4H-silicon carbide (space group P63mc), Re_C center, 4H structure, rhenium off-center at the quasicubic carbon site, in the +3 charge state
functional: r2SCAN
minimum principal value of the onsite force-constant tensor Φ_ii of the rhenium atom: 18.2 eV/Å²
on-site IFC of Re (intermediate axis): 29.3 eV/Å²
on-site force constant of Re along the stiffest direction: 32.7 eV/Å²